Computed values

Compound; Space group; Method; Result
Fr2PuF6; P-3m1, no. 164; r2SCAN shifted to the HSE06 gap; "threshold energy for direct absorption of 1 per micrometer 6.90 eV; calculated absorption onset energy minus bandgap 2.92 eV; threshold energy for direct absorption of 10 per micrometer 7.30 eV; α_dir(589 nm) 0.00 per μm; theoretical maximum power conversion efficiency of a 0.5 μm thick solar cell from direct absorption 0.0 %"
RbTlMoBr6; P-31c; r2SCAN+U+rVV10; J_s 0.071 T